Q: What does PBE+U give for EuGe2P2 [No. 105]?
A: The net moment is 1.40 μB per atom.

Q: What does AM05 give for intermetallic Ru2CoNi [No. 156]?
A: The net moment is 0.44 μB per atom.

Task: estimate the DFT-PBE result for the molybdenum cobalt boride Mo3CoB3 [No. 63].
Answer: net moment 0.00 μB per atom

Task: estimate the DFT-PBE result for intermetallic Fe6PtNi [No. 123] (-1.5% uniaxial strain along [100], other dimensions held).
Answer: net moment 2.16 μB per atom

Task: estimate the DFT-PBEsol result for the silver copper chromium oxide AgCuCr2O4 [No. 12] (+2.25% shear strain between [100] and [010]).
Answer: net moment 0.75 μB per atom

Q: What does DFT-PBEsol give for intermetallic YScFe4 [No. 216] (-1% biaxial strain in the (001) plane)?
A: The net moment is 0.88 μB per atom.

Q: What does DFT-PBE give for the lithium manganese cobalt oxide Li4MnCo3O8 [No. 166] (-3% biaxial strain in the (0001) plane)?
A: The net moment is 0.12 μB per atom.

Q: What does DFT-PBE give for PtMn [P4/mmm] (at 10 GPa, started as Cmmm)?
A: The net moment is 2.00 μB per atom.